First-principles data

An In atom (with a share of the trapped electrons; neighbours O at 2.11, 2.18, 2.19 and 2.39 Å; nearest metal In at 2.72 Å; 3.56 Å from the defect) at interstitial H (charge -1; as a hydroxyl; nearest metals Ga at 2.4 Å, Zn at 2.6 Å, In at 2.8 Å, Zn at 3.3 Å and Zn at 3.4 Å) in amorphous InGaZnO4 with a low mass density of 4.75 g cm⁻³ was studied in r²SCAN ΔSCF (remark: not checked against measurements; a learned potential made the glass; metals trap two of the electrons, and in HSE06 such forms are almost never as stable as charge +1; includes a lasting rearrangement of the glass; without the cell's charged background, about 0.2 eV higher per unit of positive charge), where its In 3d chemical shift in binding energy, referenced to the average of all In sites in the defect-free film equals -0.51 eV.
An In atom (with a share of the trapped electrons; neighbours O at 2.16, 2.17 and 2.17 Å; nearest metal In at 2.93 Å; 3.91 Å from the defect) at interstitial H (charge -1; as a hydroxyl; nearest metals Zn at 2.5 Å, Zn at 2.5 Å, Zn at 2.6 Å, In at 2.6 Å and In at 2.6 Å) in amorphous In-Zn-O with In:Zn = 1:1 was studied in LAK ΔSCF on r²SCAN geometries (remark: not checked against measurements; a learned potential made the glass; metals trap two of the electrons, and in HSE06 such forms are almost never as stable as charge +1; without the cell's charged background, about 0.2 eV higher per unit of positive charge), where its In 3d chemical shift in binding energy, referenced to the average of all In sites in the defect-free film equals -0.10 eV.
An In atom (neighbours O at 2.11, 2.18, 2.24, 2.25 and 2.29 Å; H at 1.87 Å; nearest metal In at 3.07 Å; 1.87 Å from the defect) at an O vacancy holding two H (charge +2; as one H on metal and a hydroxyl; the missing O was bonded to 3 In; nearest metals In at 2.0 Å, In at 2.3 Å, In at 2.6 Å, In at 2.9 Å and In at 3.3 Å) in In-Ga-Zn oxide (amorphous, 5:1:6 metal atomic ratio) was studied in r²SCAN ΔSCF (remark: not checked against measurements; a learned potential made the glass; without the cell's charged background, about 0.2 eV higher per unit of positive charge), where its In 3d chemical shift in binding energy, referenced to the average of all In sites in the defect-free film equals 0.13 eV.
Within LAK ΔSCF on r²SCAN geometries, an In atom (with a share of the trapped electrons; neighbours O at 2.17, 2.18, 2.20, 2.29 and 2.34 Å; nearest metal In at 2.83 Å; 4.95 Å from the defect) at interstitial H (charge -1; as a hydroxyl; nearest metals Ga at 2.4 Å, Zn at 2.4 Å, Ga at 2.6 Å, In at 2.8 Å and Zn at 2.9 Å) in In-Ga-Zn oxide (amorphous, 2:2:1 metal atomic ratio) (remark: not checked against measurements; a learned potential made the glass; it may ionize in a larger cell; metals trap two of the electrons, and in HSE06 such forms are almost never as stable as charge +1; without the cell's charged background, about 0.2 eV higher per unit of positive charge) is found to have an In 3d chemical shift in binding energy, referenced to the average of all In sites in the defect-free film of -0.22 eV.
An In atom (neighbours O at 2.07, 2.10, 2.11, 2.19 and 2.23 Å; nearest metal In at 3.22 Å; 2.44 Å from the defect) at interstitial H (charge +1; as a hydroxyl; nearest metals In at 2.4 Å, Ga at 2.6 Å, In at 2.7 Å, In at 2.9 Å and Ga at 3.2 Å) in amorphous In-Ga-O with In:Ga = 3:1 was studied in r²SCAN ΔSCF (remark: not checked against measurements; a learned potential made the glass; without the cell's charged background, about 0.2 eV higher per unit of positive charge), where its In 3d chemical shift in binding energy, referenced to the average of all In sites in the defect-free film equals 0.68 eV.
An In atom (with a share of the trapped electrons; neighbours O at 2.14, 2.16, 2.17 and 2.28 Å; nearest metal In at 2.95 Å; 1.53 Å from the defect) at an O vacancy holding one H (charge -1; as H on metal; the missing O was bonded to 2 In, 1 Ga and 1 Zn; nearest metals In at 1.5 Å, In at 1.8 Å, In at 2.6 Å, In at 2.8 Å and Ga at 3.4 Å) in In-Ga-Zn oxide (amorphous, 2:3:1 metal atomic ratio) was studied in HSE06 ΔSCF on r²SCAN geometries (remark: not checked against measurements; a learned potential made the glass; metals trap two of the electrons, and in HSE06 such forms are almost never as stable as charge +1; without the cell's charged background, about 0.2 eV higher per unit of positive charge), where its In 3d chemical shift in binding energy, referenced to the average of all In sites in the defect-free film equals -0.31 eV.
Within r²SCAN ΔSCF, a Te substitutional on O (Te_O) in bixbyite indium oxide in Ia-3, no. 206 (charge 0, atom: In with 5 O at 2.05 to 2.57 Å and 1 Te at 2.52 Å, 2.5 Å from the defect) (remark: such values missed their lab check, which had only other elements) is found to have an In 3d BE shift referenced to the same crystallographic site in the pristine host of 0.16 eV, a ΔEB(In 3d) relative to the perfect-crystal In site average of 0.17 eV, an initial-state component of the indium 3d XPS chemical shift, referenced to the same crystallographic site in the defect-free host of 0.51 eV and a ΔEB(In 3d) due to final-state effects (vs. the same site in the pristine host) of -0.35 eV.
Within HSE06 ΔSCF on r²SCAN geometries, an In atom (neighbours O at 2.04, 2.15, 2.16, 2.23 and 2.38 Å; nearest metal Zn at 3.08 Å; 2.85 Å from the defect) at interstitial H (charge +1; as a hydroxyl; nearest metals In at 2.5 Å, Zn at 2.5 Å, Zn at 2.5 Å, Zn at 2.7 Å and In at 2.8 Å) in In-Ga-Zn oxide (amorphous, 1:1:4 metal atomic ratio) (remark: not checked against measurements; a learned potential made the glass; includes a lasting rearrangement of the glass; without the cell's charged background, about 0.2 eV higher per unit of positive charge) is found to have an In 3d chemical shift in binding energy, referenced to the average of all In sites in the defect-free film of 0.11 eV.
An In atom (neighbours O at 2.06, 2.09, 2.12, 2.19 and 2.32 Å; nearest metal In at 3.06 Å; 2.27 Å from the defect) at an O vacancy (charge +2; the missing O was bonded to 3 In; nearest metals In at 2.3 Å, In at 2.6 Å, In at 2.6 Å, Zn at 2.9 Å and In at 2.9 Å) in In-Ga-Zn oxide (amorphous, 5:1:3 metal atomic ratio) was studied in r²SCAN ΔSCF (remark: not checked against measurements; a learned potential made the glass; without the cell's charged background, about 0.2 eV higher per unit of positive charge), where its In 3d chemical shift in binding energy, referenced to the average of all In sites in the defect-free film equals 0.15 eV.
Within HSE06 ΔSCF, an In atom (bonded to 3 O at 2.18 to 2.21 Å and 2 As at 2.69 to 2.76 Å; 0.3 Å into the InAs from the interface) in a stack of HfO2-covered, indium-terminated InAs(001) (remark: atoms' shifts narrowly missed their lab check; one small model of the interface) is found to have an In 3d BE shift (reference: mean peak position inside the InAs) of 0.06 eV.
Within HSE06 ΔSCF on r²SCAN geometries, an In atom (neighbours O at 2.03, 2.04, 2.08 and 2.12 Å; nearest metal In at 3.22 Å; 2.35 Å from the defect) at an O vacancy (charge +2; the missing O was bonded to 4 In; nearest metals In at 2.4 Å, Ga at 2.4 Å, In at 2.6 Å, In at 2.7 Å and In at 2.7 Å) in In-Ga-Zn oxide (amorphous, 3:1:1 metal atomic ratio) (remark: not checked against measurements; a learned potential made the glass; the structure isn't a minimum in HSE06; without the cell's charged background, about 0.2 eV higher per unit of positive charge) is found to have an In 3d chemical shift in binding energy, referenced to the average of all In sites in the defect-free film of 0.87 eV.
An In atom (neighbours O at 2.03, 2.04, 2.22 and 2.60 Å; H at 1.80 Å; nearest metal In at 3.32 Å; 1.8 Å from the defect) at an O vacancy holding one H (charge +1; as H on metal; the missing O was bonded to 4 In; nearest metals In at 2.0 Å, In at 2.1 Å, In at 2.2 Å, In at 2.8 Å and In at 3.7 Å) in In-Ga-Zn oxide (amorphous, 4:1:1 metal atomic ratio) was studied in r²SCAN ΔSCF (remark: not checked against measurements; a learned potential made the glass; without the cell's charged background, about 0.2 eV higher per unit of positive charge), where its In 3d chemical shift in binding energy, referenced to the average of all In sites in the defect-free film equals 0.27 eV.
An In atom (neighbours O at 2.03, 2.09, 2.10, 2.13 and 2.32 Å; nearest metal In at 3.10 Å; 2.57 Å from the defect) at interstitial H (charge +1; as a hydroxyl; nearest metals In at 2.6 Å, In at 2.7 Å, In at 2.9 Å, In at 3.0 Å and In at 3.2 Å) in amorphous In-Zn-O with In:Zn = 5:1 was studied in LAK ΔSCF on r²SCAN geometries (remark: not checked against measurements; a learned potential made the glass; without the cell's charged background, about 0.2 eV higher per unit of positive charge), where its In 3d chemical shift in binding energy, referenced to the average of all In sites in the defect-free film equals 0.19 eV.
Within HSE06 ΔSCF on r²SCAN geometries, an In–Zn defect pair (In_Si–Zn_Si) in silicon (Si) (charge -1, atom: In with 3 Si at 2.52 Å and 1 Zn at 2.85 Å, part of the defect) (remark: such values missed their lab check, which had only other elements; one k-point can split like atoms by about 0.3 eV) is found to have an In 3d binding energy minus that of indium substituting for silicon in charge state -1 of 0.81 eV.
Within HSE06 ΔSCF on r²SCAN geometries, an In atom (neighbours O at 2.13, 2.18, 2.19 and 2.41 Å; H at 1.77 Å; nearest metal Zn at 3.23 Å; 1.77 Å from the defect) at an O vacancy holding one H (charge -1; as H on metal; the missing O was bonded to 2 In and 1 Ga; nearest metals In at 2.0 Å, In at 2.3 Å, Ga at 2.4 Å, Ga at 3.0 Å and Zn at 3.5 Å) in In-Ga-Zn oxide (amorphous, 3:1:2 metal atomic ratio) (remark: not checked against measurements; a learned potential made the glass; metals trap two of the electrons, and in HSE06 such forms are almost never as stable as charge +1; without the cell's charged background, about 0.2 eV higher per unit of positive charge) is found to have an In 3d chemical shift in binding energy, referenced to the average of all In sites in the defect-free film of 0.20 eV.
An In atom (with a share of the trapped electrons; neighbours O at 2.13, 2.25, 2.43 and 2.45 Å; nearest metal Zn at 2.62 Å; 3.02 Å from the defect) at interstitial H (charge -1; as a hydroxyl; nearest metals Ga at 2.4 Å, Zn at 2.5 Å, Zn at 2.5 Å, Ga at 2.8 Å and In at 3.0 Å) in In-Ga-Zn oxide (amorphous, 1:4:1 metal atomic ratio) was studied in LAK ΔSCF on r²SCAN geometries (remark: not checked against measurements; a learned potential made the glass; it may ionize in a larger cell; metals trap two of the electrons, and in HSE06 such forms are almost never as stable as charge +1; without the cell's charged background, about 0.2 eV higher per unit of positive charge), where its In 3d chemical shift in binding energy, referenced to the average of all In sites in the defect-free film equals -0.86 eV.
Within r²SCAN ΔSCF on HSE06 geometries, an In atom (bonded to 6 O at 2.06 to 2.42 Å; 0.1 Å into the amorphous InGaZnO4 from the interface) in a stack of amorphous SiO2 on amorphous InGaZnO4 (model 2) (remark: atoms' shifts narrowly missed their lab check; one small model of the interface) is found to have an In 3d binding energy shift relative to the average inside the amorphous InGaZnO4 of -0.15 eV.
Within HSE06 ΔSCF on r²SCAN geometries, an In atom (with a share of the trapped electrons; neighbours O at 2.23, 2.23, 2.23 and 2.25 Å; nearest metal Zn at 2.68 Å; 2.15 Å from the defect) at an O vacancy holding one H (charge -1; as H on metal; the missing O was bonded to 2 In and 2 Zn; nearest metals Zn at 1.5 Å, In at 2.1 Å, In at 2.2 Å, Zn at 2.4 Å and In at 3.4 Å) in amorphous In-Ga-Zn oxide (In:Ga:Zn = 2:1:1) (remark: not checked against measurements; a learned potential made the glass; it may ionize in a larger cell; metals trap two of the electrons, and in HSE06 such forms are almost never as stable as charge +1; without the cell's charged background, about 0.2 eV higher per unit of positive charge) is found to have an In 3d chemical shift in binding energy, referenced to the average of all In sites in the defect-free film of -0.59 eV.
Within r²SCAN ΔSCF, an In atom (neighbours O at 2.01, 2.04 and 2.07 Å; H at 1.77 Å; nearest metal Ga at 3.32 Å; 1.77 Å from the defect) at an O vacancy holding two H (charge +2; as one H on metal and a hydroxyl; the missing O was bonded to 3 In; nearest metals In at 1.8 Å, In at 2.3 Å, In at 2.3 Å, In at 3.2 Å and In at 3.6 Å) in In-Ga-Zn oxide (amorphous, 10:1:1 metal atomic ratio) (remark: not checked against measurements; a learned potential made the glass; without the cell's charged background, about 0.2 eV higher per unit of positive charge) is found to have an In 3d chemical shift in binding energy, referenced to the average of all In sites in the defect-free film of 0.64 eV.
Within HSE06 ΔSCF on r²SCAN geometries, an In atom (with a share of the trapped electrons; neighbours O at 2.14, 2.16, 2.30, 2.31 and 2.38 Å; nearest metal In at 3.02 Å; 3.11 Å from the defect) at interstitial H (charge -1; as a hydroxyl; nearest metals Ga at 2.4 Å, Ga at 2.4 Å, Ga at 2.6 Å, In at 2.9 Å and In at 3.1 Å) in amorphous In-Ga-O with In:Ga = 1:1 (remark: not checked against measurements; a learned potential made the glass; it may ionize in a larger cell; metals trap two of the electrons, and in HSE06 such forms are almost never as stable as charge +1; includes a lasting rearrangement of the glass; without the cell's charged background, about 0.2 eV higher per unit of positive charge) is found to have an In 3d chemical shift in binding energy, referenced to the average of all In sites in the defect-free film of -0.14 eV.
Within HSE06 ΔSCF, an In atom (bonded to 5 O at 2.00 to 2.43 Å; 2.1 Å from the defect's centre; 1.1 Å into the amorphous InGaZnO4 from the interface) at an O vacancy (charge +2; 0.4 Å into the amorphous Al2O3 from the interface) in a stack of amorphous InGaZnO4 capped with amorphous Al2O3 (remark: atoms' shifts narrowly missed their lab check; one small model of the interface; includes a wider rearrangement of the stack; atoms move off their sites) is found to have an In 3d CLS vs. mean BE inside defect-free a-InGaZnO4 of 0.68 eV.
Within r²SCAN ΔSCF on HSE06 geometries, an In atom (bonded to 5 O at 2.04 to 2.23 Å; 2.4 Å from the defect's centre; 2.5 Å into the amorphous In3GaZn2O8 from the interface) at an O vacancy (charge +2; 1.6 Å into the amorphous In3GaZn2O8 from the interface) in a stack of amorphous In3GaZn2O8 capped with amorphous HfO2 (remark: atoms' shifts narrowly missed their lab check; one small model of the interface; includes a wider rearrangement of the stack) is found to have an In 3d CLS vs. mean BE inside defect-free a-In3GaZn2O8 of 0.47 eV.
Within HSE06 ΔSCF, an In atom (bonded to 4 As at 2.63 to 2.64 Å; 6.7 Å into the InAs from the interface) in a stack of Al2O3-covered, indium-terminated InAs(001) (remark: atoms' shifts narrowly missed their lab check; one small model of the interface) is found to have an In 3d BE shift (reference: mean peak position inside the InAs) of 0.00 eV.
An In atom (neighbours O at 2.08, 2.10, 2.11, 2.16, 2.25 and 2.28 Å; nearest metal In at 3.08 Å) in In-Ga-Zn oxide (amorphous, 1:3:2 metal atomic ratio) (quenched structure 3, no defects) was studied in LAK ΔSCF on r²SCAN geometries (remark: not checked against measurements; a learned potential made the glass), where its In 3d chemical shift in binding energy, referenced to the average of all In sites in the defect-free film equals -0.52 eV.
Within HSE06 ΔSCF on r²SCAN geometries, a metal with a share of the trapped electrons at an O vacancy holding one H (charge -1; with two electrons trapped on metals) in amorphous In-Zn-O with In:Zn = 1:2 (remark: not checked against measurements; a learned potential made the glass; without the cell's charged background, about 0.2 eV higher per unit of positive charge; most sites may ionize in a larger cell; most sites are probably less stable than at charge +1) is found to have a ΔEB(In 3d) relative to the In average in the defect-free film (mean of 7 sites where the atom is In) of -0.47 eV, a minimum In 3d core-level binding-energy shift over 7 In sites (relative to the In mean in the defect-free film) of -0.81 eV and an In 3d chemical shift with respect to the average In 3d binding energy in the defect-free film, highest of 7 sites where that atom is indium of -0.08 eV.
An In atom (neighbours O at 2.07, 2.10, 2.12, 2.13 and 2.15 Å; nearest metal Zn at 3.04 Å) in amorphous In-Zn-O with In:Zn = 1:5 (quenched structure 2, no defects) was studied in r²SCAN ΔSCF (remark: not checked against measurements; a learned potential made the glass), where its In 3d chemical shift in binding energy, referenced to the average of all In sites in the defect-free film equals -0.17 eV.